With r2SCAN, we obtain for a neutral molybdenum-on-germanium antisite (next to 5 Ge and 5 Mo) in tungsten molybdenum germanide (WMo2Ge6) [#12] (periodic cell with 27 atoms) a density of states within about 0.4 eV of the Fermi level of 0.307 states/eV per atom.

With PBEsol, we obtain for zirconium-site hafnium in zirconium sulfide (ZrS) [#59] (doped with 12.5% hafnium and biaxially strained by +1% in the (100) plane) a density of states within about 0.4 eV of the Fermi level of 0.604 states/eV per atom.

Calculations on TaMoS2Se2 [#156] (-1.5% biaxial strain in the (0001) plane) with optB86b-vdW (remark: doubtful: the average over energy may be far from the value at the Fermi level itself, and can even change the other way) yield a density of states within about 0.4 eV of the Fermi level of 0.359 states/eV per atom.

Calculations on carbon-site boron in TiHfCN [#166] (25% B doping) with optB88-vdW yield a density of states within about 0.4 eV of the Fermi level of 0.363 states/eV per atom.